crystal, symmetry, system, measured, theory, remark, result
trigonal Cd₃Hg₃SSe₅, "P3m1, No. 156", -, -, PBEsol, -, density 6.737 g/cm³; mean distance to the nearest neighbour 2.621 Å; lattice constant a 4.296 Å; lattice constant c 21.06 Å; mean distance from the Hg site to its 4 nearest neighbours 2.642 Å
W6Mo, R-3, +4.5% biaxial strain in the (0001) plane, -, PBE, doubtful, density of states within about 0.2 eV of the Fermi level 0.470 states/eV per atom
willemite-II Si3N4, I-43d, -4.5% biaxial strain in the (110) plane, -, GFN1-xTB (tight binding), doubtful, hole mass (harmonic mean over directions) 2.167 m_e
LiNbO3-type lithium metatantalate, -, -, smallest direct gap 4.9 eV (298 K), LAK, -, theoretical smallest direct gap 4.502 eV
tetragonal Ag₂In₄Sn, "I4mm, No. 107", -, -, SevenNet-0 (machine-learned potential), -, formation energy -0.01 eV per atom
LiNbO3-type magnesium metastannate, -, -1% [0001] uniaxial strain, -, rigid-ion Morse (force field), -, lowest optical phonon at the zone centre (negative if imaginary) 187.6 cm⁻¹
Ga₆Te₃Se₂S, -, "freestanding sheet, uniaxially strained by +6% along a shortest lattice vector, transverse dimensions unchanged", -, PBE, -, "energy relative to the unstrained cell 19.94 meV/atom; uniaxial stress, positive in tension 3.055 N/m"
titania(B), "C2/m, No. 12", +2% [010] uniaxial strain, "unstrained TiO2 (anatase, I41/amd): electron mass 1 m_e (smallest effective mass, slightly oxygen-deficient)", PBE, -, electron effective mass 2.26 electron masses
trigonal HfSnS₄, "P3m1, No. 156", -2% (0001) biaxial strain, -, PBE, -, electron effective mass 0.49 electron masses
Mn2SeTe, P-6m2, +1% biaxial strain in the (11-20) plane, -, revPBE, -, magnetic moment 0.00 μB per atom
AlB2-type yttrium diboride, -, -, -, LDA, -, density of states within about 0.2 eV of the Fermi level 0.331 states/eV per atom; mean Fermi velocity 5.979 10⁵ m/s
Sr2IrCoO6, P-1, -, -, r2SCAN, -, largest spin moment on one atom 2.760 μB